Simulation summary

We ran r2SCAN+rVV10 on MgCaC [#62] and found that its total magnetic moment per atom is 0.0 μ_B/atom.